First-principles data

* tetragonal PbTiO3(100)/tetragonal AlGaAs2(001) [zincblende (100)] stack: r²SCAN+rVV10 ideal work of separation (W_sep) 1.26 J m-2, shortest distance across the interface 1.87 Å, dipole potential step across the interface -0.628 eV
* trigonal Ti6O(0001)/chalcopyrite CuBS2(103) stack: r²SCAN+rVV10 shortest distance across the interface 2.18 Å, dipole potential step across the interface -0.00892 eV
* Pnma ThS2(100) on Pm-3m BaSnO3(100): r²SCAN+rVV10 with HSE06 band edges valence-band edge of ThS2 above that of BaSnO3 -0.190 eV, conduction-band edge of ThS2 above that of BaSnO3 -1.13 eV
* hexagonal WN(0001)/orthorhombic BaCO3(100) stack: r²SCAN+rVV10 shortest distance across the interface 1.98 Å, dipole potential step across the interface 2.10 eV
* WC-type MoP(10-11)/half-Heusler VFeSb(110) stack: r²SCAN+rVV10 shortest distance across the interface 2.20 Å, dipole potential step across the interface 0.182 eV
* F-43m YPtSb(110) on Fm-3m KCl(100): r²SCAN+rVV10 with HSE06 band edges valence-band edge of YPtSb above that of KCl 4.99 eV, conduction-band edge of YPtSb above that of KCl -0.961 eV
* MnCoAl (I4mm, no. 107): r2SCAN maximum local magnetic moment 3.54 Bohr magnetons, volume magnetization μ0M 1.509 T, magnitude of the spin polarization at the Fermi level 100 %, min(E_non-FM) − EFM 51 meV per magnetic atom
* Fm-3m SrTe(100) on Pnma MoO3(100): r²SCAN+rVV10 with HSE06 band edges valence-band edge of SrTe above that of MoO3 3.03 eV, conduction-band edge of SrTe above that of MoO3 2.02 eV
* 1L Bi2Te3 on a TiN(110) electrode: r²SCAN+rVV10 unrelaxed W_sep 1.36 J m-2, vertical separation dz at the interface 2.52 Å, work function Φ of the contact 3.10 eV, vacuum-level shift ΔE_vac upon sheet adsorption 1.14 eV
* antiperovskite Ti3AlN(111)/orthorhombic ScAlN2(100) [wurtzite (11-20)] stack: r²SCAN+rVV10 (remark: this method failed a lab check: work of separation) ideal work of separation (W_sep) 3.18 J m-2
* Ti5CuBi3 (P63/mcm): r²SCAN+rVV10 V/N 18 Å³/atom
* GaP/AlAsP (25% P), coherently strained to (001)-oriented GaP: HSE06 + SOC conduction-band edge of AlAs0.75P0.25 above that of GaP -0.545 eV, valence-band edge of GaP above that of AlAs0.75P0.25 0.0313 eV, calculated band gap Eg of GaP 2.22 eV, calculated band gap Eg of AlAs0.75P0.25 1.70 eV